Computed values

## wurtzite GaN, boron-for-gallium substitution next to a manganese-for-gallium substitution (BGa–MnGa), charge 0, spin 2, about C1 symmetry, nucleus: Ga with 4 N at 1.94 to 1.96 Å, 3.24 Å from the atom with the most spin
HSE06 hybrid DFT results
remark: the isotropic part lacks core polarization
isotropic hyperfine parameter a(⁶⁹Ga): 14.3 MHz
dipolar hyperfine coupling T(⁶⁹Ga) (A∥ = A_iso + 2T): 1.15 MHz

## beta-Ga2O3 in C2/m, nitrogen-for-oxygen substitution next to a tin-for-gallium substitution (NO–SnGa), charge +1, spin 1/2, on the Ga site with 6 O at a mean 2.00 Å and the O site with 3 Ga at a mean 1.87 Å, about Cs symmetry, nucleus: Ga with 3 O at 1.82 to 1.85 Å and 1 N at 1.89 Å, 1.89 Å from the atom with the most spin, mean of 2 alike
DD-PBE0 on HSE06 geometries results
remark: the isotropic part lacks core polarization
isotropic hyperfine parameter a(⁶⁹Ga): -107 MHz
dipolar hyperfine coupling T(⁶⁹Ga) (A∥ = A_iso + 2T): 2.36 MHz